DFT results

We ran DFT (LDA) on a sheet of MoTe2 (two layers, turned 180°, Te over Mo) and found that its ionization energy is 5.01 eV.